When clinoenstatite (magnesium metasilicate) [P21/c] is calculated with derived from the RPA on the volume (on r²SCAN's orbitals), the density calculated in the random-phase approximation is 3.21 g/cm3. In the lab, it shows a density of 3.19 g/cm³ (clinoenstatite, specific gravity).